Ti2CoGa (110) (P4/mmm, no. 123), film 3.9 angstroms in thickness by r²SCAN -> mean distance to the closest neighbouring atom 2.454 Å, film thickness t from the outermost nuclear positions 2.169 Å, shortest interatomic contact 2.385 Å
HgBi2 (10-10) (P-3m1, no. 164), film 3.9 angstroms in thickness by r²SCAN -> mean distance to the closest neighbouring atom 2.961 Å, film thickness t from the outermost nuclear positions 1.804 Å, shortest interatomic contact 2.961 Å
Ag2Cu7 (11-20) (P-31m, no. 162), film 4.6 angstroms in thickness by r²SCAN -> mean distance to the closest neighbouring atom 2.471 Å, film thickness t from the outermost nuclear positions 3.305 Å, shortest interatomic contact 2.423 Å
Mn4Al3, (001) film, about 10 Å thick ({100} on the underlying cubic axes), with Ga for the outermost Al by GGA-PBEsol -> mean distance to the closest neighbouring atom 2.427 Å, geometric thickness (center to center of the outermost atoms) 8.694 Å, first-neighbor distance from a substitutional site to the film's host atoms 2.516 Å
platinum monosilicide (101) (I4/mcm, no. 140), film 8.0 angstroms in thickness by r²SCAN -> mean distance to the closest neighbouring atom 2.365 Å, film thickness t from the outermost nuclear positions 7.205 Å, shortest interatomic contact 2.324 Å
CeGaO3 (Pnma), (100) surface, 5.5 Å film by GGA-PBEsol -> mean distance to the closest neighbouring atom 2.004 Å, film thickness t from the outermost nuclear positions 4.576 Å, shortest interatomic contact 1.890 Å
Ti10Sn7 (10-11) (P-31m, no. 162), film 8.7 angstroms in thickness by r²SCAN -> mean distance to the closest neighbouring atom 2.739 Å, film thickness t from the outermost nuclear positions 7.785 Å, shortest interatomic contact 2.689 Å
Sr2PtZn (010) (Amm2, no. 38), film 4.4 angstroms in thickness by r²SCAN -> mean distance to the closest neighbouring atom 2.767 Å, film thickness t from the outermost nuclear positions 3.767 Å, shortest interatomic contact 2.518 Å
CsScMnBr6 (11-20) (P312, no. 149), film 13.6 angstroms in thickness by HSE -> mean distance to the closest neighbouring atom 2.707 Å, film thickness t from the outermost nuclear positions 13.31 Å, shortest interatomic contact 2.436 Å
Sr4Mg5La (P4/mmm), (110) surface, 5.7 Å film by r²SCAN -> mean distance to the closest neighbouring atom 3.371 Å, film thickness t from the outermost nuclear positions 3.387 Å, shortest interatomic contact 3.226 Å
Sr3Au2Ga4 (110) (C2/m, no. 12), film 8.3 angstroms in thickness by r²SCAN -> mean distance to the closest neighbouring atom 2.760 Å, film thickness t from the outermost nuclear positions 6.984 Å, shortest interatomic contact 2.550 Å
Au7Cu2 (10-10) (P-62m, no. 189), film 20.0 angstroms in thickness by r²SCAN -> mean distance to the closest neighbouring atom 2.687 Å, film thickness t from the outermost nuclear positions 18.23 Å, shortest interatomic contact 2.589 Å
linzhiite (iron disilicide), (110) surface, film 7.6 angstroms in thickness by r²SCAN -> mean distance to the closest neighbouring atom 2.284 Å, film thickness t from the outermost nuclear positions 5.878 Å, shortest interatomic contact 2.251 Å
Y2SiS (101) (I41/amd, no. 141), film 10.1 angstroms in thickness by r²SCAN -> mean distance to the closest neighbouring atom 2.750 Å, film thickness t from the outermost nuclear positions 9.135 Å, shortest interatomic contact 2.626 Å
indium monobismuthide (101) (P4/nmm, no. 129), film 6.9 angstroms in thickness by GGA-PBEsol -> mean distance to the closest neighbouring atom 3.084 Å, film thickness t from the outermost nuclear positions 4.732 Å, shortest interatomic contact 3.023 Å
SrMg2As2 (P-3m1), (10-11) surface, 6.8 Å film by HSE -> mean distance to the closest neighbouring atom 2.725 Å, film thickness t from the outermost nuclear positions 4.752 Å, shortest interatomic contact 2.589 Å
HfAg, (001) film, about 13 Å thick, with Ti for the outermost Hf by GGA-PBEsol -> mean distance to the closest neighbouring atom 2.805 Å, geometric thickness (center to center of the outermost atoms) 10.74 Å, first-neighbor distance from a substitutional site to the film's host atoms 2.746 Å
Ti2V2C3N (11-20) (R-3m, no. 166), film 7.4 angstroms in thickness by r²SCAN -> mean distance to the closest neighbouring atom 2.009 Å, film thickness t from the outermost nuclear positions 5.980 Å, shortest interatomic contact 1.913 Å
FeCo3Pd3 (100) (Imm2, no. 44), film 6.6 angstroms in thickness by GGA-PBEsol -> mean distance to the closest neighbouring atom 2.454 Å, film thickness t from the outermost nuclear positions 5.396 Å, shortest interatomic contact 2.344 Å
Cs4BeP2 (11-20) (R-3m, no. 166), film 9.0 angstroms in thickness by HSE -> mean distance to the closest neighbouring atom 2.822 Å, film thickness t from the outermost nuclear positions 6.559 Å, shortest interatomic contact 1.995 Å
dimanganese arsenide, (110)-cut slab, approximately 8 Å thick, with Cu on the outermost Mn sites by GGA-PBEsol (remark: doubtful) -> mean distance to the closest neighbouring atom 2.375 Å, geometric thickness (center to center of the outermost atoms) 6.934 Å, first-neighbor distance from a substitutional site to the film's host atoms 2.336 Å
Cu6Al (11-20) (R-3m, no. 166), film 5.2 angstroms in thickness by r²SCAN -> mean distance to the closest neighbouring atom 2.440 Å, film thickness t from the outermost nuclear positions 4.212 Å, shortest interatomic contact 2.428 Å
Hf2FeIn (P4/mmm), (110) surface, 6.4 Å film by r²SCAN -> mean distance to the closest neighbouring atom 2.707 Å, film thickness t from the outermost nuclear positions 4.483 Å, shortest interatomic contact 2.518 Å
ZrTi2In5 (100) (I4/mmm, no. 139), film 4.3 angstroms in thickness by r²SCAN -> mean distance to the closest neighbouring atom 2.858 Å, film thickness t from the outermost nuclear positions 3.348 Å, shortest interatomic contact 2.777 Å
Zr2RuGa3 (10-10) (P63/mmc, no. 194), film 13.5 angstroms in thickness by r²SCAN -> mean distance to the closest neighbouring atom 2.714 Å, film thickness t from the outermost nuclear positions 12.41 Å, shortest interatomic contact 2.526 Å
L12 VPt3 (311), film 5.8 angstroms in thickness by GGA-PBEsol -> mean distance to the closest neighbouring atom 2.535 Å, film thickness t from the outermost nuclear positions 4.473 Å, shortest interatomic contact 2.361 Å
K2VBr6, (111)-cut slab, approximately 12 Å thick, indexed in the ordered unit cell, with Cs on the outermost K sites by GGA-PBEsol -> mean distance to the closest neighbouring atom 2.710 Å, geometric thickness (center to center of the outermost atoms) 8.851 Å, first-neighbor distance from a substitutional site to the film's host atoms 3.594 Å
CaMnF6 (100) (C2/m, no. 12), film 11.7 angstroms in thickness by HSE -> mean distance to the closest neighbouring atom 1.849 Å, film thickness t from the outermost nuclear positions 11.49 Å, shortest interatomic contact 1.729 Å
LaPdAgSn2 (P4/nmm), (100) surface, 4.6 Å film by r²SCAN -> mean distance to the closest neighbouring atom 2.808 Å, film thickness t from the outermost nuclear positions 2.874 Å, shortest interatomic contact 2.687 Å
γ-LiFeO2 (I41/amd), (001) surface, 6.1 Å film by r²SCAN -> mean distance to the closest neighbouring atom 2.011 Å, film thickness t from the outermost nuclear positions 4.510 Å, shortest interatomic contact 1.955 Å
Ba2Mg6In (100) (C2/m, no. 12), film 5.3 angstroms in thickness by r²SCAN -> mean distance to the closest neighbouring atom 3.128 Å, film thickness t from the outermost nuclear positions 3.588 Å, shortest interatomic contact 2.917 Å
V8Au (101) (I4/mmm, no. 139), film 5.8 angstroms in thickness by r²SCAN -> mean distance to the closest neighbouring atom 2.419 Å, film thickness t from the outermost nuclear positions 4.329 Å, shortest interatomic contact 2.297 Å